First-principles data

When Bi replacing Ge in tetragonal MnGaGe in P4/nmm (1-in-8 replacement) is calculated with DFT-PBEsol, the lattice constant a is 3.940 Å, the lattice constant c is 5.767 Å, the average of the 9 shortest interatomic distances from the doping site is 2.785 Å and the ΔV_atom/V_atom is 3.520 %.
When the (010) surface of Ca3Mg2Ga4 in C2/m (9.0 Å film) is calculated with DFT-r2SCAN, the surface energy γ is 0.85 J/m².
We ran MACE-MPA-0 (machine-learned potential) on Y4IrSi7 in Cmcm (far pair) (remark: doubtful: the cell, or its vacuum, may be too small for this result) and found that its pair interaction energy E_int (negative values indicate attraction) is 0.327 eV.
We ran TPSS on tetragonal Ti4P5 in I4/m and found that its average volume per atom is 16.5 A^3/atom.
When a (001) slab of Na2TiO3 (approximately 8 Å thick) is calculated with DFT-HSE06, the theoretical smallest direct gap is 4.865 eV.
When a neutral Sb-site vacancy in tetragonal ScSbTe in I4/mmm (30-atom supercell, referenced to the pure elements) is calculated with r²SCAN+D3(BJ)-ATM+SOC (remark: doubtful: it includes the strain energy of another functional's geometry), the ΔEf is -0.49 eV.
We ran PET-OMat-S (machine-learned potential) on a neutral Co vacancy (site 1 of 3) in NbCoAl in Amm2 (36-atom cell, from the pure elements) and found that its ΔEf is 2.02 eV.
When cubic ordered Sn0.75Ge0.25C in P-43m is calculated with MACE-MPA-0 (machine-learned potential), the average volume per atom is 14.9 A^3/atom.
We ran DFT-r2SCAN on the (100) surface of Ti2Pt2In in P4/mbm (7.4 Å film) and found that its average nearest-neighbour interatomic distance is 2.623 Å, its extent of the slab's atomic coordinates along the surface normal is 5.581 Å and its shortest interatomic distance d_min is 2.549 Å.
When cubic TiPdNiSn in F-43m is calculated with DFT-r2SCAN, the N(E) within ~0.2 eV of EF is 0.602 states/eV per atom and the average Fermi velocity is 3.469 10⁵ m/s.
We ran DFT-r2SCAN on Ge replacing Fe in B2 CoFe (1-in-16 replacement) and found that its N(E) within ~0.4 eV of EF is 0.400 states/eV per atom, its spin polarization around the Fermi energy is -34.97 %, its total magnetic moment per cell is 73.63 μB and its maximum site-projected spin moment is 3.114 μB.
We ran DFT-HSE06 on a neutral O vacancy (site 2 of 2) in NaZnSO4F in C2/c (32-atom cell) and found that its theoretical widest DOS gap near the Fermi level EF is 5.587 eV and its theoretical gap between the highest occupied and lowest unoccupied levels is 5.587 eV.